Task: estimate the DFT-r2SCAN result for Ru at an Ta site in a-TaN (mean over sites) (remark: not checked against measurements; a learned potential made the glass).
Answer: substitution energy (against bulk Ru and bulk Ta) 2.38 eV

Q: What does rev-vdW-DF2 give for a single substitutional Ru impurity in the surface plane of Ir(100) (remark: this method missed its lab check on pure metals; the real surface reconstructs, unlike this one)?
A: The substitution energy (Ru taken from solid Ru, Ir returned to solid Ir) is 0.12 eV and the segregation energy (from the like site 3.8 Å deep, negative if this site is favored) is 0.22 eV.

Task: estimate the r²SCAN+rVV10 on rescaled rev-vdW-DF2 geometries result for As in place of one Si atom 0.5 Å below the Si/Ti-terminated C54-TiSi2(131) surface (axes a < b < c) (remark: the same calculation in rev-vdW-DF2 missed its lab check on pure metals).
Answer: substitution energy (As taken from gaseous AsH3 minus 3/2 H2, Si returned to solid Si) -1.07 eV and segregation energy (from the like site 4.6 Å deep, negative if this site is favored) -0.35 eV

Q: What does DFT-r2SCAN give for Ru at an Ti site in a-Ti$_{42}$C$_{17}$N$_{41}$ (mean over sites) (remark: not checked against measurements; a learned potential made the glass)?
A: The substitution energy (against bulk Ru and bulk Ti) is 3.87 eV.

Task: estimate the r²SCAN+rVV10 on rescaled rev-vdW-DF2 geometries result for the Al_Si defect 0.6 Å beneath the Co/Si-terminated (100) surface of CoSi (remark: the same calculation in rev-vdW-DF2 missed its lab check on pure metals; the slab may have a lower magnetic state; the clean slab may be magnetic).
Answer: substitution energy (Al taken from solid Al, Si returned to solid Si) 0.11 eV

Task: estimate the RPBE on rescaled rev-vdW-DF2 geometries result for Sn substituting for one Mo atom at a depth of 4.4 Å in Mo(110) (remark: the same calculation in rev-vdW-DF2 missed its lab check on pure metals).
Answer: substitution energy (Sn taken from solid α-Sn, Mo returned to solid Mo) 0.76 eV

Task: estimate the BEEF-vdW on rescaled rev-vdW-DF2 geometries result for a single Ti_Si defect 1.9 Å beneath the Si-terminated NbSi$_2$(10$\bar{1}$2) surface (remark: the same calculation in rev-vdW-DF2 missed its lab check on pure metals).
Answer: substitution energy (Ti taken from solid Ti, Si returned to solid Si) 1.02 eV and segregation energy (from the like site 4.1 Å deep, negative if this site is favored) 0.02 eV

Task: estimate the BEEF-vdW on rescaled rev-vdW-DF2 geometries result for Sb in place of one Si atom 0.3 Å below the Ni/Si-terminated NiSi(111) surface (axes b < a < c) (remark: the same calculation in rev-vdW-DF2 missed its lab check on pure metals).
Answer: substitution energy (Sb taken from gaseous SbH3 minus 3/2 H2, Si returned to solid Si) -1.73 eV and segregation energy (from the like site 4.9 Å deep, negative if this site is favored) -1.80 eV